Calculated properties

| formula | symmetry | method | result |
|---|---|---|---|
| La4SnAsS2 | P2/m | r2SCAN+rVV10 | band centre from the Fermi level (filled shells, Sn 5p) -1.20 eV; electrons per atom (filled shells, As 4s) 1.5; band centre from the Fermi level (filled shells, As 4s) -10.33 eV; electrons per atom (filled shells, As 4p) 3.8; band centre from the Fermi level (filled shells, As 4p) -2.37 eV; electrons per atom (filled shells, S 3p) 4.6 |
| SrZnBiF | P4/nmm | DFT (r2SCAN) | energy above hull 14 meV/atom; cohesive energy 3.47 eV/atom; density 6.94 g/cm³; formation energy with spin-orbit coupling -1.842 eV/atom |